Computed values

A Ca_Ga-S_N pair in wurtzite GaN (charge +1, spin 1/2, about Cs symmetry, nucleus: Ga with 4 N at 1.93 to 1.95 Å, 3.34 Å from the atom with the most spin) was studied in DD-PBE0 on HSE06 geometries, where its ⁶⁹Ga nuclear quadrupole coupling eQV_zz/h equals -4.00 MHz and its spin density integrated over the atom's Voronoi cell equals -0.002 electrons.